| Compound | Space group | Functional | Result |
|---|---|---|---|
| monoclinic NaLiNiPO4F | P2_1/c | r²SCAN+U | slope of E_g versus pressure 11.2 meV/GPa; calculated volume deformation potential of the band gap a_V -1.07 eV; calculated direct-gap volume deformation potential a_V -2.38 eV; volume scaling exponent of the magnetic moment -0.01; bulk modulus 95.9 GPa |
| cubic Sr3B2N4 | Pm-3m | r2SCAN | slope of E_g versus pressure 40.8 meV/GPa; calculated volume deformation potential of the band gap a_V -3.15 eV; bulk modulus 77.2 GPa |
| tetragonal BaGeF4 | P4/nmm | r²SCAN+rVV10 | slope of E_g versus pressure -58.3 meV/GPa; calculated volume deformation potential of the band gap a_V 2.19 eV; calculated direct-gap volume deformation potential a_V 2.19 eV; bulk modulus 37.5 GPa |
| hexagonal BaSb | P-62m | r²SCAN+rVV10 | slope of E_g versus pressure 5.8 meV/GPa; calculated volume deformation potential of the band gap a_V -0.18 eV; calculated direct-gap volume deformation potential a_V 0.23 eV; bulk modulus 31.3 GPa |